Computed values

Q: What does MS-B86bl give for a substitutional germanium impurity (Ge_Al) in hcp aluminum in P6_3/mmc (Ge doping level: 1.39%) (remark: doubtful)?
A: The density of states within about 0.4 eV of the Fermi level is 0.472 states/eV per atom.

Q: What does DFT-LDA give for a neutral sulfur vacancy (V_S) (site 1 of 7) in NbS7TeW3 in P3m1 (36-atom supercell)?
A: The density of states within about 0.4 eV of the Fermi level is 0.249 states/eV per atom.

Task: estimate the v2-sregTM result for vanadium incorporated on the titanium sublattice in δ′-dititanium nitride (V doping level: 25%).
Answer: density of states within about 0.4 eV of the Fermi level 0.559 states/eV per atom

Q: What does r²SCAN-L give for As3B5InP3 in Cm?
A: The density of states within about 0.4 eV of the Fermi level is 0.113 states/eV per atom.

Task: estimate the DFT (PBEsol) result for Mn substituting for Ni (site 3 of 4) in Ni5Sb2 in P-1 (1 in 20).
Answer: density of states within about 0.4 eV of the Fermi level 0.752 states/eV per atom, spin polarisation near the Fermi level -4.86 %, net spin moment of the cell 3.931 μB and largest spin moment on one atom 3.251 μB

Task: estimate the HSE06 hybrid DFT result for a neutral Mg interstitial in SrMg4AgZn2 in R-3m (32-atom cell).
Answer: density of states within about 0.4 eV of the Fermi level 0.353 states/eV per atom

Task: estimate the r²SCAN+SOC result for a neutral carbon vacancy (V_C) in C2N2TaZr3 in R-3m (32-atom supercell).
Answer: density of states within about 0.4 eV of the Fermi level 0.290 states/eV per atom

Q: What does r²SCAN+D3(BJ)-ATM give for silicon incorporated on the silver sublattice (Si_Ag) in AgTi2 in I4/mmm (site fraction 1/9)?
A: The density of states within about 0.4 eV of the Fermi level is 0.801 states/eV per atom.

Q: What does GAM give for Fe4CoNi3 in I4/mmm?
A: The density of states within about 0.4 eV of the Fermi level is 0.830 states/eV per atom, the spin polarisation near the Fermi level is -67.95 % and the largest spin moment on one atom is 2.788 μB.

Q: What does r2SCAN meta-GGA give for titanium incorporated on the scandium sublattice (Ti_Sc) in BIr6Sc2 in Fm-3m (site fraction 1/8)?
A: The density of states within about 0.4 eV of the Fermi level is 0.396 states/eV per atom.

Task: estimate the r²SCAN+SOC result for Ge4Nb3Ti3 in C2.
Answer: density of states within about 0.4 eV of the Fermi level 0.404 states/eV per atom

Q: What does DFT (PBEsol) give for Ag7Al5Y in C2?
A: The density of states within about 0.4 eV of the Fermi level is 0.293 states/eV per atom.

Task: estimate the HSE06 hybrid DFT result for BaP2Sb in C2/m.
Answer: density of states within about 0.4 eV of the Fermi level 0.035 states/eV per atom

Q: What does DFT (PBEsol) give for a neutral palladium vacancy (V_Pd) (site 3 of 3) in AgAu2Pd5 in Pbam (32-atom supercell)?
A: The density of states within about 0.4 eV of the Fermi level is 1.135 states/eV per atom.

Q: What does rMS-RPBEl give for Sc4SiGe3 in Cm?
A: The density of states within about 0.4 eV of the Fermi level is 0.491 states/eV per atom.

Q: What does OFR2 give for a neutral Pd vacancy (next to 8 Pd and 4 Pt) in Pt2Pd3 in I4/mmm (25-atom cell)?
A: The density of states within about 0.4 eV of the Fermi level is 1.605 states/eV per atom.